Computed values

According to LAK on r2SCAN geometries, an In atom (bonded to 6 O; 3.68 Å from the defect) at interstitial H (charge -1; as H on metal; nearest metals In at 1.8 Å, Zn at 2.0 Å, Zn at 2.4 Å, Zn at 2.5 Å and In at 3.2 Å) in amorphous InGaZnO4 with a low mass density of 5.24 g cm⁻³ (remark: such values missed their lab check, which had only other elements; a learned potential made the glass; usually not the lowest form at this charge) has a ¹¹⁵In quadrupole coupling C_Q (eQV_zz/h) of -151 MHz.